crystal & space group & method & inverse range of the dielectric screening [Å⁻¹] \\
\hline
Rb3KNa2P2 & P-4m2, No. 115 & a fit to the RPA's screening (on r2SCAN's bands) & 1.12 \\
GaAlP2 & P-4m2, No. 115 & a fit to the RPA's screening (on r2SCAN's bands) & 1.23 \\